Simulation summary

Calculations on Ni$_{5}$GaP (P4/mmm, no. 123) with DFT (r2SCAN) yield a mass density of 8.31 g/cm^3, an E$_{hull}$ (compound itself excluded from the hull) of -39 meV atom⁻¹, a cohesive energy of 4.66 eV atom⁻¹ and a density of states at the Fermi energy of 0.14 per eV per atom.
Calculations on PtSnS (P2$_{1}$3, no. 198) with a photovoltaic cell's simulation (drift-diffusion, with HSE06's gap and AMSET on r2SCAN's bands) yield a photovoltaic efficiency η in sunlight of 8.5 %, a FF (solar illumination) of 68 %, a short-circuit current density J$_{sc}$ normalized to solar irradiance of 295 mA/W and an open-circuit photovoltage under sunlight of 0.43 V.